Simulation summary

Calculations on GaSiV6 (Pm-3, no. 200) (-4.5% equibiaxial strain in (001)) with PET-MAD-S 1.6 (machine-learned potential) yield a strain energy per atom of 46.15 meV per atom and a mean in-plane stress σ∥ (positive = tensile) of -15.50 GPa.
Calculations on Sb2Se2Te (R-3m, no. 166) (+2% (0001) biaxial strain, out-of-plane dimension fixed) with PBE+D3(BJ) yield a strain energy per atom of 7.183 meV per atom and a mean in-plane stress σ∥ (positive = tensile) of 2.035 GPa.
Calculations on CdMgSSe (Pmm2, no. 25) (uniaxial [010] strain of -0.5%) with DFT (PBEsol) yield a strain energy per atom of 0.114 meV per atom and a σ_uniaxial (tensile > 0) of -0.236 GPa.
Calculations on GaAl3O6 (R-3) (-2% biaxial strain in the (0001) plane) with DFT (PBEsol) yield a strain energy per atom of 12.91 meV per atom and a mean in-plane stress σ∥ (positive = tensile) of -10.92 GPa.
Calculations on a sheet of HfSSe (-0.5% biaxial strain in its plane) with DFT (PBEsol) yield a strain energy per atom of 0.655 meV per atom and an average in-plane stress σ2D (+ tensile, − compressive) of -0.482 N/m.
Calculations on Ba2O6TiZr (P4/mmm, no. 123) (+0.75% equibiaxial strain in (001)) with PET-OMat-S (machine-learned potential) yield a strain energy per atom of 1.489 meV per atom and a mean in-plane stress σ∥ (positive = tensile) of 2.244 GPa.
Calculations on CoNiCu2 (P3m1) (-2.4% biaxial strain in the (0001) plane, other dimensions held) with PET-OMat-S (machine-learned potential) yield a strain energy per atom of 18.01 meV per atom and a mean in-plane stress σ∥ (positive = tensile) of -11.31 GPa.
With DFT (PBE), we obtain for a sheet of WMoS4 (-1% biaxial strain in its plane) a strain energy per atom of 3.403 meV per atom and an average in-plane stress σ2D (+ tensile, − compressive) of -1.765 N/m.
With WC, we obtain for spinel CdIn2O4 (Fd-3m) (+1.5% uniaxial strain along [110]) a strain energy per atom of 1.161 meV per atom and a σ_uniaxial (tensile > 0) of 1.850 GPa.
With PET-MAD-S 1.6+D3(BJ) (machine-learned potential), we obtain for NaLaZr2O6 (I-42m) (+1% biaxial strain in the (001) plane) a strain energy per atom of 2.460 meV per atom and a mean in-plane stress σ∥ (positive = tensile) of 2.880 GPa.
Calculations on Mo2S3Se (P3m1, no. 156) (uniaxial [11-20] strain of +1.2%) with PBE+D3(BJ) yield a strain energy per atom of 1.495 meV per atom and a σ_uniaxial (tensile > 0) of 2.362 GPa.
Calculations on O5SbTa (P2/m, no. 10) (+2.4% equibiaxial strain in (001)) with AM05 (remark: doubtful: it includes the strain energy of another functional's geometry) yield a strain energy per atom of 27.12 meV per atom.
Calculations on zinc-blende gallium mononitride (+3% (110) biaxial strain, out-of-plane dimension fixed) with GFN1-xTB (tight binding) yield a strain energy per atom of 15.82 meV per atom and a mean in-plane stress σ∥ (positive = tensile) of 6.085 GPa.
With MACE-MPA-0 (machine-learned potential), we obtain for CoNiRuSi6 (P3m1, no. 156) (+1% equibiaxial strain in (0001)) a strain energy per atom of 1.643 meV per atom and a mean in-plane stress σ∥ (positive = tensile) of 1.899 GPa.
Calculations on silver tetraiodobismuthate (Imma, no. 74) (sheared by +4.5% between the [100] and [001] axes) with r2SCAN meta-GGA yield a strain energy per atom of 1.586 meV per atom and a shear component of the stress tensor of 0.280 GPa.
Calculations on Cd2MoO8W (P2, no. 3) (uniaxial [001] strain of +2.4%, laterally clamped) with DFT (PBE) yield a strain energy per atom of 4.652 meV per atom and a σ_uniaxial (tensile > 0) of 4.668 GPa.